Calculated properties

[LDA] α-In2Se3-type monolayer of Ga2S3 at the transition state of uniform reversal with its dipole opposite to the polar form's, the polar form is taken with its fourfold metal below and sixfold above, in an applied vertical field D/ε0, positive upward, atoms held fixed (remark: not checked against measurements): relative energy with respect to the polar structure at 2 V/nm = 109.71 meV per 5-atom cell
[LDA] α-In2Se3-type monolayer of Ga2Se3 at the transition state of uniform reversal with its dipole like the polar form's, the polar form is taken with its fourfold metal below and sixfold above, in an applied vertical field D/ε0, positive upward, atoms held fixed (remark: not checked against measurements): relative energy with respect to the polar structure at 2 V/nm = 78.77 meV per 5-atom cell